Computed values

We ran r2SCAN meta-GGA on Fe incorporated on the vanadium sublattice in cubic VFr2Br6 in Fm-3m (on 1 of 4 sublattice sites) (remark: doubtful: the average over energy may be far from the value at the Fermi level itself, and can even change the other way) and found that its density of states within about 0.4 eV of the Fermi level is 0.545 states/eV per atom. We ran DFT (PBEsol) on Ni incorporated on the Co sublattice (site 2 of 2) in hexagonal AlCo6Mo in P-6m2 (on 1 of 18 sublattice sites) and found that its density of states within about 0.4 eV of the Fermi level is 1.212 states/eV per atom, its spin polarisation near the Fermi level is -32.98 %, its net spin moment of the cell is 13.5 μB and its largest spin moment on one atom is 0.995 μB. We ran HISS on Au incorporated on the In sublattice in L12 InPt3 (on 1 of 8 sublattice sites) and found that its density of states within about 0.4 eV of the Fermi level is 0.574 states/eV per atom. We ran HSE06 hybrid DFT on Ni incorporated on the Co sublattice in hexagonal CoMnGe in P6_3/mmc (on 1 of 12 sublattice sites) and found that its density of states within about 0.4 eV of the Fermi level is 0.263 states/eV per atom, its spin polarisation near the Fermi level is -16.93 %, its net spin moment of the cell is 55.05 μB and its largest spin moment on one atom is 3.939 μB. When a neutral In-site vacancy (next to 1 Ag, 6 In and 5 Ni) in trigonal In9AgNi5 in P31m (30 atoms/cell) is calculated with SOGGA, the density of states within about 0.4 eV of the Fermi level is 0.374 states/eV per atom. When Pb incorporated on the Nb sublattice in beta-niobium subcarbide in P-31m (on 1 of 18 sublattice sites) is calculated with HSE06 hybrid DFT, the density of states within about 0.4 eV of the Fermi level is 0.338 states/eV per atom. We ran r2SCAN meta-GGA on Y substituting for Ba in BaCa2Mg in C2/m (1 in 8) and found that its density of states within about 0.4 eV of the Fermi level is 1.044 states/eV per atom. When a neutral Te interstitial in Mo3ReS6Te2 in Pmm2 (24-atom cell) is calculated with rVV10, the density of states within about 0.4 eV of the Fermi level is 0.233 states/eV per atom. When O substituting for P in La8As3P3N in R-3m (1 in 6) is calculated with r2SCAN+D3(BJ)-ATM, the density of states within about 0.4 eV of the Fermi level is 0.543 states/eV per atom. We ran r2SCAN meta-GGA on A15 Ta3Si in Pm-3n and found that its density of states within about 0.4 eV of the Fermi level is 0.883 states/eV per atom, its shear modulus (Hill average) is 84.18 GPa, its Young's modulus (Hill average) is 222.5 GPa, its elastic constant C11 is 353.1 GPa, its elastic constant C12 is 135.2 GPa and its elastic constant C44 is 70.76 GPa. We ran r2SCAN+SOC on neutral Zn on the Au site (5-fold site) in triclinic Zn7Au4Ca3 in P-1 (28 atoms/cell) and found that its density of states within about 0.4 eV of the Fermi level is 0.387 states/eV per atom. When Sn incorporated on the Zn sublattice (site 3 of 4) in rhombohedral Zn8RhMg3 in R3m (dopant: Sn, 12.5%) is calculated with r2SCAN meta-GGA (remark: doubtful), the density of states within about 0.4 eV of the Fermi level is 0.285 states/eV per atom. We ran vdW-DF-cx on tetragonal LaBaO in P4/nmm and found that its density of states within about 0.4 eV of the Fermi level is 1.079 states/eV per atom. When neutral Au on the S site (3-fold site) in orthorhombic AuV2S4 in Imm2 (35 atoms/cell) is calculated with r2SCAN meta-GGA, the density of states within about 0.4 eV of the Fermi level is 0.532 states/eV per atom. We ran DFT (PBEsol) on neutral interstitial Rb in cubic CrRb2F6 in Fm-3m (36 atoms/cell) and found that its density of states within about 0.4 eV of the Fermi level is 0.447 states/eV per atom, its spin polarisation near the Fermi level is 100 %, its net spin moment of the cell is 9 μB and its largest spin moment on one atom is 1.951 μB. We ran WC on cubic GaAlSc6O in F-43m and found that its density of states within about 0.4 eV of the Fermi level is 0.966 states/eV per atom and its energy of mixing from Sc6Ga2O and Sc6Al2O in the Fm-3m structure is 1.087 meV/atom.